DFT results

AlH2(N(CH3)2) adsorbate on the Al-terminated (10-11) surface of Ni2Al3 | detailed balance with unit sticking on rev-vdW-DF2 (remark: this method missed its lab check on binding energies) | log10 of the desorption rate constant in s⁻¹ (200 °C) -9.5 | log10 of the desorption rate constant in s⁻¹ (300 °C) -4.7 | log10 of the desorption rate constant in s⁻¹ (400 °C) -1.4
CuCl adsorbed on Al/Cu-terminated η2-CuAl(001) (axes b < c < a) | detailed balance with unit sticking on rev-vdW-DF2 (remark: this method missed its lab check on binding energies) | log10 of the desorption rate constant in s⁻¹ (200 °C) -20.8 | log10 of the desorption rate constant in s⁻¹ (300 °C) -14.4 | log10 of the desorption rate constant in s⁻¹ (400 °C) -9.9
Al(CH3CH(CH2)CH3)2F(ads) on NiAl(100) (Al termination) | detailed balance with unit sticking on rev-vdW-DF2 (remark: this method missed its lab check on binding energies; some starts fell apart, so it may be short-lived) | log10 of the desorption rate constant in s⁻¹ (200 °C) -6.9 | log10 of the desorption rate constant in s⁻¹ (300 °C) -2.4 | log10 of the desorption rate constant in s⁻¹ (400 °C) 0.7